First-principles data

crystal  space group  case  method  remark  result
Au₅Ag₂Al  #55  -  PET-OMAD-S (machine-learned potential)  -  volume 17 Å³ per atom
AlGa7Ge4O20  P2  -  hybrid DFT (HSE06)  doubtful: it includes the strain energy of another functional's geometry  energy of mixing from Ga2GeO5 and Al2GeO5 in the Pnnm structure 1.867 meV/atom
Ni₅AuCu₂In₄  #156  Zn_Cu defect (next to 3 Au, 5 In and 6 Ni), 1 in 6  DFT (r2SCAN)  -  substitution energy -0.2 eV
LaNiGe2  Cmcm  (001) surface, 8.4 Å film  hybrid DFT (HSE06)  -  work function 3.9 eV